| formula | system | method | remark | ¹⁷O QCC (C_Q) [MHz] | EFG tensor asymmetry |
|---|---|---|---|---|---|
| amorphous InGaZnO₄ | O atom (bonded to 1 In, 1 Ga and 1 Zn; 3.51 Å from the defect) at interstitial H (charge -1; as a hydroxyl; nearest metals Zn at 2.4 Å, Ga at 2.5 Å, Ga at 2.5 Å, In at 2.7 Å and Zn at 3.2 Å) | r2SCAN | such values missed their lab check; a learned potential made the glass; metals trap two of the electrons, and in HSE06 such forms are almost never as stable as charge +1; includes a lasting rearrangement of the glass | 4.39 | 0.87 |